{"formula": "Co9Al2Ga", "sg": "Immm", "xc": "r2SCAN", "formation enthalpy [eV per atom]": -0.2}
{"formula": "Pb3SnO6", "sg": "R-3", "case": "-1% uniaxial strain along [11-20]", "xc": "RS-DDH", "calculated minimum direct band gap [eV]": 2.581}
{"formula": "lanthanum palladium tin silicide LaPdSn2Si", "sg": "#107", "xc": "PET-MAD-S 1.6 (machine-learned potential)", "cell volume per atom [A^3/atom]": 23}
{"formula": "Al4SiC4", "sg": "P63mc", "case": "+3% uniaxial strain along [1-100]", "xc": "PET-OMat-S+D3(BJ) (machine-learned potential)", "remark": "without LO-TO splitting", "ω_max(Γ) [1/cm]": 880}
{"formula": "W-Ru-Ir compound WRuIr2", "sg": "#119", "xc": "PBEsol+SOC", "electronic density of states near the Fermi level (within about 0.2 eV) [states/eV per atom]": 0.749}
{"formula": "TiMoGe2Si2", "sg": "#38", "case": "-2% [001] uniaxial strain", "xc": "r2SCAN", "maximum first-shell bond length around silicon [Å]": 2.711, "average transverse strain [%]": 0.477}
{"formula": "CsMgZnBO3Br2", "sg": "#146", "xc": "vdW-DF-cx", "cell volume per atom [A^3/atom]": 25}
{"formula": "K-Na-Ba-Sn compound KNaBaSn", "sg": "#216", "xc": "PBEsol", "remark": "without LO-TO splitting", "ω_max(Γ) [1/cm]": 136}